DFT results

Crystal, Symmetry, Case, Method, Remark, Result, experimental value
Ba6GeO8, "Fm-3m, No. 225", -, rigid-ion Morse (force field), -, lowest optical phonon at the zone centre (negative if imaginary) 56.48 cm⁻¹, -
GaAl5SbAs5, P3m1, -, SevenNet-l3i5 (machine-learned potential), -, volume 25 Å³ per atom, -
AuTlBr4, "C2/m, No. 12", "-2.25% (010) biaxial strain, out-of-plane dimension fixed", r2SCAN+rVV10, -, "energy relative to the unstrained cell 4.371 meV/atom; mean in-plane stress, positive in tension -1.014 GPa", -
CuAgB2S2Se2, "C2, No. 5", "+1.6% (010) biaxial strain, out-of-plane dimension fixed", HSE06 hybrid DFT, -, calculated smallest direct gap 2.847 eV, -
Mg2ScSn, "P4/mmm, No. 123", (001) in-plane biaxial strain of +1.2%, r2SCAN+SOC, -, volume 22 Å³ per atom, -
Sb4AlN5, "I-4m2, No. 119", -, r2SCAN+D3(BJ)-ATM+SOC, -, calculated band gap 0.0 eV, -
PdAu4Sn, "P-1, No. 2", -, HSEsol, -, calculated band gap 0.0 eV, -
Li2MnSnSe4, "I-4, No. 82", -, RS-DDH, -, largest spin moment on one atom 4.512 μB, -
ordered Ta0.5Nb0.5P, "Pmm2, No. 25", (010) in-plane biaxial strain of +1.5%, HSE06 hybrid DFT, -, calculated band gap 0.0 eV, -
Si2Ge3C, "Cm, No. 8", -, DFT (PBEsol), -, density of states within about 0.2 eV of the Fermi level 0.087 states/eV per atom; shear modulus (Hill average) 66.88 GPa; Young's modulus (Hill average) 164.4 GPa; Poisson's ratio (Hill average) 0.229; Vickers hardness (empirical estimate) 10.10 GPa; longitudinal speed of sound in a polycrystal 6.448 km/s, -
La4SnGe3, Cm, "-3% biaxial strain in the (010) plane, other dimensions held", r2SCAN meta-GGA, without LO-TO splitting, highest zone-center phonon frequency 184 cm⁻¹, -
BeMg3Te4, "I-42m, No. 121", -, DFT (PBEsol), -, mean electron effective mass 0.41 electron masses, -
BaIrRhO6, P312, +1% uniaxial strain along [0001], DFT-LDA, -, "density of states within about 0.2 eV of the Fermi level 0.677 states/eV per atom; energy relative to the unstrained cell 0.345 meV/atom; uniaxial stress, positive in tension 0.720 GPa", -
rock-salt PbTe, "Fm-3m, No. 225", uniaxial strain ε = +2.4% along [111], DFT (PBEsol), doubtful, mean electronic relative permittivity 29.98; long-wavelength refractive index (mean over directions) 5.476, "unstrained PbTe (Fm-3m): electronic permittivity = 33 (300 K), refractive index = 5.64 (infrared)"
In2NP, "R3m, No. 160", -, r2SCAN+SOC, -, volume 20 Å³ per atom, -
CuSbS, "C2/m, No. 12", pressure: 3 GPa, vdW-DF2, -, volume 23 Å³ per atom, -